Calculated properties

According to scalar-relativistic r2SCAN, a free pair of neutral indium and lutetium atoms (lowest electronic state found) has an excitation energy from the lowest to the next electron configuration found at 2.6 Å of 0.77 eV.
At the RPBE//rev-vdW-DF2 level, the reaction CHNH2* → NH2* + CH* on Ni(111) (remark: not checked against measurements) shows a ΔE_rxn (species adsorbed separately) of -0.42 eV.
At the LC-ωPBE-D3(BJ)/SMD//B3LYP-D4 level, the aqueous SiF3-CH(SiH3)2 + H2O reaction (Si–C cleavage, cluster model of SiC or SiCO) (3 further explicit waters, in pure water, a second alternative to the lowest path found, associative path) (remark: this method missed its lab check) shows a Gibbs free energy barrier at 25 °C (largest rise from the reactants or any preceding minimum) of 158.0 kJ/mol.
According to HSE06 on r2SCAN geometries, an O atom (bonded to 3 In; to 4 In without the defect; 3.30 Å from the defect) at an O vacancy holding two H (charge +2; as one H on metal and a hydroxyl; the missing O was bonded to 3 In and 1 Ga; nearest metals In at 2.2 Å, In at 2.2 Å, In at 2.3 Å, Ga at 2.4 Å and In at 3.1 Å) in In-Ga-Zn oxide (amorphous, 4:1:1 metal atomic ratio) (remark: such values missed their lab check; a learned potential made the glass) has a ¹⁷O QCC (C_Q) of 3.32 MHz.
At the r²SCAN level, yttrium at the aluminum position in α-Al2O3 (neutral) shows a separation between the yttrium atom and each of its 3 nearest oxygen atoms of 2.06 Å, a stretching force constant between yttrium and each of its 3 nearest oxygen atoms of 15.1 eV/Å², a distance from Y to each of its 4th through 6th closest O neighbors of 2.29 Å and an Y–O stretching force constant for the 4th to 6th nearest O atoms of 3.7 eV/Å².
According to r2SCAN+rVV10, a surface Ir atom (bonded to 9 Ir, and to C of the adsorbate; 1.1 Å below the adsorbate-free surface's top heavy atom) beside intact adsorbed hexafluorobutadiene on (2×2) phase of fcc-site O on Ir(111) at 1/4 ML coverage (coverage 0.98 per nm²) (remark: at best metastable, as a reacted form is lower; a bond of the surface opens) has a minimum Ir–Ir bond length of 2.70 Å, a longest Ir-Ir bond distance of 2.78 Å and an interatomic distance of the Ir-C bond (substrate to adsorbate) of 2.07 Å.
According to r2SCAN on PBEsol geometries, atomic site-swapping disorder in Al3Nb (space group I4/mmm) (D022 structure, long-range order parameter 0.00, where 1 is ordered and 0 random) (remark: a cell changed shape, which a film might not allow) has a g(EF), electronic density of states per atom at the Fermi level of 0.47 states/(eV atom) and a ΔE per atom with respect to the ideal crystal of 0.314 eV atom⁻¹.
According to ωB97M(2)//PBE0-D3(BJ), the gas-phase reaction Ru(EtCp)Et(CO)2 + NH3 → RuEt(NH2)(CO)2 + EtCpH (remark: not checked against measurements) has a heat of reaction at 298 K (ΔH, negative if exothermic) of 233.8 kJ/mol.
According to r2SCAN ΔSCF, an In atom (neighbours O at 2.06, 2.07, 2.11 and 2.38 Å; H at 1.99 Å; nearest metal Zn at 3.21 Å; 1.99 Å from the defect) at interstitial H (charge -1; as H on metal; nearest metals In at 2.0 Å, In at 2.0 Å, Zn at 2.4 Å, Zn at 2.9 Å and In at 3.1 Å) in InGaZnO4 in a low-density amorphous state at 5.53 g/cm³ (remark: not checked against measurements; a learned potential made the glass; usually not the lowest form at this charge; without the cell's charged background, about 0.2 eV higher per unit of positive charge) has an EB(In 3d) − ⟨EB(In 3d, defect-free film)⟩ of 0.00 eV.
According to LAK on r2SCAN geometries, an O atom (bonded to 3 Ga at 1.84 to 2.02 Å) in amorphous Ga2O3 (defect-free, quenched sample 3) (remark: such values missed their lab check; a learned potential made the glass) has a ¹⁷O QCC (C_Q) of 4.68 MHz.
According to LAK on r2SCAN geometries, a Ga atom (bonded to 4 O; 2.47 Å from the defect) at an O vacancy holding two H (charge +2; as one H on metal and a hydroxyl; the missing O was bonded to 2 In and 1 Ga; nearest metals Ga at 1.9 Å, In at 2.1 Å, In at 2.2 Å, Ga at 3.2 Å and Ga at 3.2 Å) in amorphous In-Ga-Zn oxide (In:Ga:Zn = 1:3:2) (remark: such values missed their lab check; a learned potential made the glass) has a ⁷¹Ga QCC (C_Q) of 17.3 MHz.
According to r2SCAN + transition-state theory with a kT/h prefactor, a Si dangling bond (backed by three O) near the interface of SiO2 on Si(111) (4.8 Å into the amorphous SiO2 from interface 2, total charge 0, reaction: Si• + H2 → Si-H + H) (remark: one path at one site in one model; the same calculation in HSE06 missed its lab check) has a log10 of the zero-point-energy-corrected forward reaction frequency in Hz (s⁻¹) at 125 °C of 10.1 and a log10 of the zero-point-energy-corrected forward reaction frequency in Hz (s⁻¹) at 400 °C of 11.5.
According to RPBE, a single adatom of W on the Ru(0001) substrate capped with one pseudomorphic Pt layer (remark: the same calculation in r2SCAN+rVV10 missed its lab check on metal adatoms; the added element's arrangement is assumed) has an adsorption energy referenced to the isolated gas-phase atom (negative if bound) of -4.013 eV.
At the r²SCAN level, an O vacancy with added F near the interface of amorphous Al2O3 on amorphous In3GaZn2O8 (1.3 Å into the amorphous Al2O3 from interface 1) (remark: one site in one model; a nearby site is lower; a lower state of another sort isn't counted; a lower structure may be missing; not checked against measurements) shows an EB, positive when bound, relative to interstitial F 4.8 Å deep in amorphous Al2O3, EF = E_VBM of amorphous In3GaZn2O8 of 2.22 eV, a binding energy (positive if bound) relative to interstitial F 4.8 Å into the amorphous Al2O3, Fermi level at mid-gap of amorphous In3GaZn2O8 of 2.22 eV and a binding energy (positive if bound) relative to interstitial F 4.8 Å into the amorphous Al2O3, Fermi level at the CBM of amorphous In3GaZn2O8 of 2.22 eV.
According to PBE0-D3(BJ), the gas-phase reaction SiH3(NEt2) + HF → SiH3F + HNEt2 (remark: not checked against measurements) has a heat of reaction at 298 K (ΔH, negative if exothermic) of -77.1 kJ/mol and a reaction entropy at 298 K and 1 bar of 9 J/(mol K).
According to RPBE on r2SCAN geometries, an extra B atom in amorphous Ta36Si14N50 (relaxed from the largest voids, mean over sites) (remark: the same calculation in r2SCAN missed its lab check; a learned potential made the glass; the glass settled further at some sites; single hops understate the barrier to diffusion) has a lowest single-hop migration barrier of 1.36 eV and a saddle-point energy of the lowest-barrier hop relative to bulk B of 1.40 eV.
At the r2SCAN-D4//ωB97X-D3(BJ) level, e + WO2H2 → H + WO2H+ + 2e (dissociative ionization, gas phase) (remark: not checked against measurements) shows a minimum energy thermochemically required for the reaction at 0 K of 12.42 eV.
At the r2SCAN on HSE06 geometries level, interstitial hydrogen paired with interstitial hydrogen in monoclinic HfO2 (space group P21/c) (charge -1, spin 1/2, about Ci symmetry, nucleus: O with 4 Hf at 2.13 to 2.28 Å, 2.73 Å from the atom with the most spin, mean of 2 alike) (remark: this charge is never the stable one; in a test radical the isotropic part was over 25% off the all-electron value) shows an isotropic hyperfine interaction with the oxygen-17 nucleus of -5.72 MHz and an axial component of the ¹⁷O hyperfine tensor, (A∥ − A_iso)/2 of -2.84 MHz.
At the rev-vdW-DF2//r2SCAN+rVV10 level, the reaction Mo(CO)6 → Mo(CO)5* + CO* at a full inhibitor layer of 1,2,4-triazole (bound by triazole → C2H3N3*; 2.7 per nm²) on bare W(110) (1.48 nm² cell) (remark: not checked against measurements) shows a reaction energy from the separated reactants to the adsorbed products of -1.50 eV.
According to harmonic transition-state theory on RPBE//rev-vdW-DF2, CCHCHCHCO* → CCHCCHCO* + H* on Co(0001) has a log₁₀ of the forward rate constant kf (s⁻¹) at 200 °C of 7.2, a log₁₀ of the forward rate constant kf (s⁻¹) at 300 °C of 8.2, a log₁₀ of the forward rate constant kf (s⁻¹) at 400 °C of 9.0 and a log10 of the site-normalized backward rate constant in s⁻¹ at unit coverages, 300 °C of 8.4.
According to LAK on r2SCAN geometries, a Zn atom (bonded to 4 O; 2.59 Å from the defect) at interstitial H (charge -1; as a hydroxyl; nearest metals Zn at 2.1 Å, In at 2.4 Å, Zn at 2.5 Å, Zn at 2.6 Å and Zn at 2.9 Å) in In-Ga-Zn oxide (amorphous, 5:1:6 metal atomic ratio) (remark: such values missed their lab check; a learned potential made the glass; the structure isn't a minimum in HSE06; it may ionize in a larger cell; metals trap two of the electrons, and in HSE06 such forms are almost never as stable as charge +1; includes a lasting rearrangement of the glass) has a ⁶⁷Zn C_Q of -25.0 MHz.
According to r²SCAN, Pca2₁ Hf0.5Zr0.5O2 with 6.25% Y on cation sites, compensated by vacancies on 1.56% of O sites ((001) film at +2% biaxial strain, one quasi-random Hf15Zr15Y2O63 cell, uniform polarization reversal with the polar and spacer layers swapping roles) (remark: not checked against measurements; probably an upper bound; the band's highest image may be no saddle) has a ferroelectric switching barrier of 9.5 meV per formula unit.
At the DFT-LDA level, the layered hexagonal polymorph of AlN (kept unbuckled) containing 4.17% beryllium in its cation sublattice and 4.17% oxygen in its anion sublattice (stress-free, one quasi-random Al46Be2N46O2 cell) (remark: not checked against measurements) shows an energy difference from the wurtzite phase, E − E_wurtzite of 186.4 meV per formula unit.
At the rev-vdW-DF2//r2SCAN+rVV10 level, the reaction Si2H6(g) → Si2H5* + H* (dissociative adsorption) at the two atoms of one dimer (bare Ge and bare Ge) on clean Si0.5Ge0.5(001)-2×1, strained to the lattice of Si (−2.0%) (2.36 nm² cell) (remark: not checked against measurements; one random arrangement of the alloy) shows an adsorption energy before reaction, E(adsorbed) − E(separated) of -0.56 eV and an E(product) − E(separated reactants) of -1.50 eV.
At the scalar-relativistic r2SCAN level, a free pair of neutral germanium and platinum atoms (lowest electronic state found, relative to the separate atoms) (remark: not checked against measurements; lacks spin-orbit coupling, which matters here) shows an interatomic potential energy U(r) at r = 1 Å of 193.7 eV, an interatomic potential energy U(r) at r = 1.1 Å of 120.5 eV, an interatomic potential energy U(r) at r = 1.2 Å of 73.80 eV, an interatomic potential energy U(r) at r = 1.3 Å of 43.92 eV, an interatomic potential energy U(r) at r = 1.4 Å of 25.03 eV and an interatomic potential energy U(r) at r = 1.5 Å of 13.04 eV.
At the r2SCAN with semicore states level, an O atom (bonded to 3 In and 1 Zn at 1.99 to 2.28 Å) in non-crystalline In-Zn oxide of metal composition In:Zn = 2:1 (defect-free, quenched sample 2) (remark: such values missed their lab check; a learned potential made the glass) shows a ¹⁷O QCC (C_Q) of -0.97 MHz.
According to PBE0-D3(BJ)//ωB97X-D3(BJ), the gas-phase dissociative electron attachment e⁻ + S(OH)(OEt) → S(OH) + OEt⁻ (remark: not checked against measurements) has a minimum energy thermochemically required for the reaction at 0 K of 1.12 eV.
According to HSE06 (relaxed in HSE06), V_O in amorphous In-Zn-O (In:Zn = 1:1 at. ratio) (162-atom sample no. 7, Fermi level at the conduction band minimum, against ½O2) (remark: a learned potential made the glass; not checked against measurements; corrected for the glass's own relaxation) has an E_f + Em (lowest formation energy, long-range migration barrier), q = +2 of 2.81 eV.
According to RPBE on r2SCAN geometries, solute Ni atoms in TaC (space group Fm-3m) (rich limits set by the pure elements or spontaneous vacancies, ignoring other compounds) (remark: not checked against measurements) has a Ta-rich equilibrium activation enthalpy of interstitial diffusion, with its most stable site as the zero of energy of 5.12 eV and a C-rich equilibrium activation enthalpy of interstitial diffusion, with its most stable site as the zero of energy of 4.99 eV.
At the a collision-limit estimate on ωB97M(2)//PBE0-D3(BJ) level, the gas-phase reaction ZrF(OH)3 → Zr(OH)3 + F (remark: not checked against measurements) shows a log10 of an upper bound on the high-pressure rate constant in s⁻¹ at 200 °C of -54.1, a log10 of an upper bound on the high-pressure rate constant in s⁻¹ at 300 °C of -41.8 and a log10 of an upper bound on the high-pressure rate constant in s⁻¹ at 400 °C of -33.2.
According to PBE0-D3(BJ)//ωB97X-D3(BJ), the gas-phase dissociative ionization e⁻ + MoCl5(SMe) → MoCl5 + SMe⁺ + 2 e⁻ (remark: not checked against measurements) has a minimum energy thermochemically required for the reaction at 0 K of 9.96 eV.
At the r2SCAN+rVV10 level, the reaction Ru(EtCp)(dmpd) → Ru(EtCp)* + dmpd* (Ru(EtCp)(dmpd) = (2,4-dimethylpentadienyl)(ethylcyclopentadienyl)ruthenium) at a full inhibitor layer of butanethiol (bound by BuSH → C4H9S* + ½ H2; 5.6 per nm²), less one molecule per cell, on bare TiN(100) (1.78 nm² cell) (remark: not checked against measurements; from a constrained structure, not a true saddle; its electronic state is in doubt; the inhibitors move aside, over an unknown barrier; the reference layer relaxed to a lower form) shows a barrier height measured from the adsorbed state of 8.56 eV.